DFT results

Within BEEF-vdW, SrAgCuSi2 [F222, #22] is found to have a cell volume per atom of 19.4 Å3/atom.
rock-salt InN [Fm-3m, #225] was studied in optPBE-vdW, where its electronic DOS in a window of about ±0.2 eV centered on the Fermi energy equals 0.086 states/eV per atom.